Computed values

Within r2SCAN+rVV10, K2LaAcTe4 in P2/m is found to have a formation enthalpy of -1.8 eV atom⁻¹.
SiO2 in P212121 was studied in r2SCAN, where its formation enthalpy equals -3.0 eV atom⁻¹. Experiment gives SiO2 (alpha quartz, P3121) a formation enthalpy of -910.94 kJ/mol, or -3.1471 eV/atom.
SrMgPd₂Zn in I4̄m2, no. 119 was studied in r2SCAN, where its formation enthalpy equals -0.6 eV atom⁻¹.
Ca₃O₂(SO₄) in Cmc2₁, no. 36 was studied in r2SCAN, where its formation enthalpy equals -2.6 eV atom⁻¹.
Ti₂PSe₂ in R3̄m, no. 166 was studied in r2SCAN+rVV10, where its formation enthalpy equals -1.3 eV atom⁻¹.
ScAl in P4/mmm, no. 123 was studied in r2SCAN, where its formation enthalpy equals -0.5 eV atom⁻¹.
Within r2SCAN+rVV10, GaPSe4 in P-42c is found to have a formation enthalpy of -0.3 eV atom⁻¹.
Within r2SCAN, Zr₄VFe₅ in P4/mmm, no. 123 is found to have a formation enthalpy of 0.0 eV atom⁻¹.
Mn₃Te₈ in R3̄, no. 148 was studied in r2SCAN+rVV10, where its formation enthalpy equals -0.3 eV atom⁻¹.
Within r2SCAN+rVV10, C13H14N2O3 in P21 is found to have a formation enthalpy of -0.2 eV atom⁻¹.
Y6Ga2O in P21/c was studied in r2SCAN, where its formation enthalpy equals -1.0 eV atom⁻¹.
Ca₄YIn₅ in P4/mmm, no. 123 was studied in r2SCAN, where its formation enthalpy equals -0.6 eV atom⁻¹.
AsP in P2/m, no. 10 was studied in r2SCAN+rVV10, where its formation enthalpy equals 0.0 eV atom⁻¹.
Within r2SCAN+U, NiPdO₃ in C2/c, no. 15 is found to have a formation enthalpy of -0.7 eV atom⁻¹.
Within r2SCAN, AuV₃O₉ in C2/c, no. 15 is found to have a formation enthalpy of -2.0 eV atom⁻¹.
Within r2SCAN+rVV10, Na₂AgMgBr₅ in Cmc2₁, no. 36 is found to have a formation enthalpy of -1.4 eV atom⁻¹.
Within r2SCAN, Ba₃CuIn₂ in C2/c, no. 15 is found to have a formation enthalpy of -0.3 eV atom⁻¹.
Within r2SCAN, Rb₃ScNb₂O₈ in P3̄m1, no. 164 is found to have a formation enthalpy of -2.8 eV atom⁻¹.
alpha-LiAlH₄ in P2₁/c, no. 14 was studied in r2SCAN, where its formation enthalpy equals -0.2 eV atom⁻¹. In the lab, it shows a formation enthalpy of -117 kJ/mol, or -0.202 eV/atom (monoclinic, 298.15 K).
Within r2SCAN, Ca₂Mn₂C₃ in C2/m, no. 12 is found to have a formation enthalpy of -0.1 eV atom⁻¹.
Within r2SCAN, Ti₄CrSb₂ in I4/mcm, no. 140 is found to have a formation enthalpy of -0.4 eV atom⁻¹.
Within r2SCAN, ZrNbHgC in P-3m1 is found to have a formation enthalpy of -0.6 eV atom⁻¹.
Sc₂CuAg in P4/mmm, no. 123 was studied in r2SCAN, where its formation enthalpy equals -0.2 eV atom⁻¹.
Within r2SCAN+U, Ra₂PtPuO₆ in Fm3̄m, no. 225 is found to have a formation enthalpy of -2.6 eV atom⁻¹.
Within r2SCAN, MnFe₄Pt₁₅ in P4/mmm, no. 123 is found to have a formation enthalpy of -0.3 eV atom⁻¹.
Y₂CuGa₂ in C2/m, no. 12 was studied in r2SCAN, where its formation enthalpy equals -0.6 eV atom⁻¹.
Within r2SCAN, Ca2Ni2Ag in Immm is found to have a formation enthalpy of -0.1 eV atom⁻¹.
Within r2SCAN, Ag₂RhF₈ in C2/m, no. 12 is found to have a formation enthalpy of -1.5 eV atom⁻¹.
LaNi₂Al₉ in I4₁/amd, no. 141 was studied in r2SCAN, where its formation enthalpy equals -0.4 eV atom⁻¹.
CaRhCuGe₂ in I4̄m2, no. 119 was studied in r2SCAN, where its formation enthalpy equals -0.6 eV atom⁻¹.
Within r2SCAN, Er₂Ni₂Ga in Immm, no. 71 is found to have a formation enthalpy of -0.6 eV atom⁻¹.
WIr₅ in Cmmm, no. 65 was studied in r2SCAN, where its formation enthalpy equals -0.2 eV atom⁻¹.